DFT results

Task: estimate the r2SCAN result for C15b LaMgNi4.
Answer: field gradient Vzz (La) 0.00 ×10²¹ V/m², field gradient Vzz (Mg) 0.00 ×10²¹ V/m², field gradient Vzz (Ni) -2.06 ×10²¹ V/m², field gradient's asymmetry (Ni) 0.00, quadrupole coupling size (Ni) 8.07 MHz and highest NQR line (Ni) 4.04 MHz